Calculated properties

r2SCAN meta-GGA run on Zr15AlSi16 [C2, no. 5], dilute-limit Al incorporation (remark: with the Al on Si) finished: dopant solution energy = -0.64 eV, dopant solution energy at the solubility limit = -0.09 eV, volume change per dopant atom = 4.1 Å³, solute-vacancy binding energy = -0.41 eV
r2SCAN meta-GGA run on Mo24GaSi7 [Im-3, no. 204], dilute-limit Ga incorporation finished: dopant solution energy = -0.81 eV, dopant solution energy at the solubility limit = -0.02 eV, volume change per dopant atom = 1.9 Å³, solute-vacancy binding energy = -0.05 eV
r2SCAN meta-GGA run on LiV15C8 [Cm, no. 8], dilute-limit Li incorporation finished: dopant solution energy = 2.45 eV, dopant solution energy at the solubility limit = 2.45 eV, volume change per dopant atom = 0.8 Å³, solute-vacancy binding energy = 0.99 eV
r2SCAN meta-GGA run on Ta24W7Mn [Fmmm], dilute Mn solute finished: dopant solution energy = 0.24 eV, dopant solution energy at the solubility limit = 0.50 eV, volume change per dopant atom = -4.9 Å³, solute-vacancy binding energy = 0.30 eV
r2SCAN meta-GGA run on W5B18P [P3m1, no. 156], dilute-limit P incorporation (remark: with the P on B) finished: dopant solution energy = 2.50 eV, dopant solution energy at the solubility limit = 3.90 eV, volume change per dopant atom = 7.5 Å³, solute-vacancy binding energy = 2.41 eV
r2SCAN meta-GGA run on Ir16Si15Sb [Cm], dilute Sb solute finished: dopant solution energy = 0.38 eV, dopant solution energy at the solubility limit = 0.80 eV, volume change per dopant atom = 8.4 Å³, solute-vacancy binding energy = 0.48 eV
r2SCAN meta-GGA run on Sc8PtIn23 [P4/mmm, no. 123], dilute-limit Pt incorporation finished: dopant solution energy = -1.33 eV, dopant solution energy at the solubility limit = 0.46 eV, volume change per dopant atom = -18.1 Å³, solute-vacancy binding energy = 0.04 eV
r2SCAN meta-GGA run on ordered Hf0.0625Ti0.9375N [Im-3m, no. 229], dilute-limit Hf incorporation finished: dopant solution energy = -2.50 eV, dopant solution energy at the solubility limit = 0.30 eV, volume change per dopant atom = 5.1 Å³, solute-vacancy binding energy = 0.12 eV
r2SCAN meta-GGA run on HfV47N24 [Cm, no. 8], dilute-limit Hf incorporation finished: dopant solution energy = -0.22 eV, dopant solution energy at the solubility limit = 1.17 eV, volume change per dopant atom = 7.2 Å³, solute-vacancy binding energy = 0.27 eV
r2SCAN meta-GGA run on Ti16Fe15Ge [Fm-3m], dilute Ge solute finished: dopant solution energy = -0.26 eV, volume change per dopant atom = 5.7 Å³, solute-vacancy binding energy = 0.41 eV
r2SCAN meta-GGA run on W24Mo7Sb [Fm-3m, no. 225], dilute-limit Sb incorporation (remark: with the Sb on W) finished: dopant solution energy = 1.52 eV, dopant solution energy at the solubility limit = 1.52 eV, volume change per dopant atom = 3.3 Å³, solute-vacancy binding energy = 0.90 eV
r2SCAN meta-GGA run on Zr48IrSi15 [P1], dilute Ir solute finished: dopant solution energy = -1.78 eV, dopant solution energy at the solubility limit = 0.51 eV, volume change per dopant atom = 1.8 Å³, solute-vacancy binding energy = 0.20 eV